{"formula": "ZrNbAlC", "sg": "P-3m1", "case": "Sn substituting for Al, 1 in 8", "xc": "DFT-LDA", "DOS within ~0.4 eV of EF [states/eV per atom]": 0.384}
{"formula": "F6NbV", "sg": "Fm-3m", "case": "Nb-site Hf, 1 out of 4", "xc": "r²SCAN", "remark": "not the ground state", "DOS within ~0.4 eV of EF [states/eV per atom]": 0.474, "spin polarization P close to the Fermi level [%]": -20.18, "net spin magnetisation per cell [Bohr magnetons]": 8.912, "largest on-site spin moment [Bohr magnetons]": 2.344}
{"formula": "Pt3Se10Zr2", "sg": "P-3m1", "case": "Se-site Sb (site 4 of 5), 1 out of 30", "xc": "rVV10", "DOS within ~0.4 eV of EF [states/eV per atom]": 0.237}
{"formula": "Au5Cr", "sg": "Cmmm", "xc": "r²SCAN", "DOS within ~0.4 eV of EF [states/eV per atom]": 0.332, "largest on-site spin moment [Bohr magnetons]": 3.944}
{"formula": "CuTi2Te4", "sg": "I41/amd", "xc": "HSE", "remark": "doubtful: the run may have ended in a false, metastable or unconverged electronic or spin state", "DOS within ~0.4 eV of EF [states/eV per atom]": 0.372, "spin polarization P close to the Fermi level [%]": 64.25, "largest on-site spin moment [Bohr magnetons]": 0.784}
{"formula": "HfIrCuAl", "sg": "F-43m", "case": "V substituting for Hf, 1 in 8", "xc": "r2SCAN+SOC", "DOS within ~0.4 eV of EF [states/eV per atom]": 0.526}
{"formula": "SnTi17", "sg": "P6/mmm", "case": "close dopant pair", "xc": "HSE", "DOS within ~0.4 eV of EF [states/eV per atom]": 0.638}
{"formula": "AuIn2Ti", "sg": "P4/mmm", "case": "neutral In-on-Au antisite defect, 32-atom host supercell", "xc": "v2-sregTM", "DOS within ~0.4 eV of EF [states/eV per atom]": 0.498}
{"formula": "PdPtTi", "sg": "Pnma", "case": "Ti-site Mg, 1 out of 8", "xc": "GGA-PBEsol", "DOS within ~0.4 eV of EF [states/eV per atom]": 0.594}
{"formula": "HfN4Zr3", "sg": "P-6m2", "xc": "r²SCAN", "DOS within ~0.4 eV of EF [states/eV per atom]": 0.254}
{"formula": "Se8Sn3Zr", "sg": "P-1", "case": "Sn-site In (site 1 of 2), 1 out of 6", "xc": "rVV10", "DOS within ~0.4 eV of EF [states/eV per atom]": 0.521}
{"formula": "Ba4Mg3", "sg": "Cmmm", "xc": "r²SCAN", "DOS within ~0.4 eV of EF [states/eV per atom]": 1.325}
{"formula": "Ag4BaPd2", "sg": "I4/mmm", "case": "neutral Pd monovacancy, 28-atom host supercell", "xc": "HSE", "DOS within ~0.4 eV of EF [states/eV per atom]": 0.232}
{"formula": "Al2La3Mg", "sg": "P4/mmm", "case": "Al-site Ga, 1 out of 8", "xc": "HSE", "DOS within ~0.4 eV of EF [states/eV per atom]": 0.552}
{"formula": "Co3Sc2Ta", "sg": "P4/mmm", "xc": "GGA-PBEsol", "DOS within ~0.4 eV of EF [states/eV per atom]": 0.820, "spin polarization P close to the Fermi level [%]": 4.71, "VRH shear modulus G [GPa]": 57.80, "isotropic Young's modulus in the Voigt–Reuss–Hill (VRH) scheme [GPa]": 152.6, "elastic constant C11 [GPa]": 214.6, "elastic constant C12 [GPa]": 109.3}
{"formula": "AuCa2Ga", "sg": "P4/mmm", "xc": "HSE12s", "DOS within ~0.4 eV of EF [states/eV per atom]": 0.481}